Simulation summary

formula  space group  functional  remark  largest atomic moment [μB]  magnetisation [T]  size of the spin polarisation at Fermi level [%]  lead of parallel spins over the best other order [meV per magnetic atom]
CaNd5In3  P-62m  r2SCAN meta-GGA  4f moments left out  0.31  0.08  30  5